| Formula | Symmetry | Functional | Volume [Å³/atom] |
|---|---|---|---|
| tetragonal Ba3Co4Si16 | #139 | r2SCAN | 17 |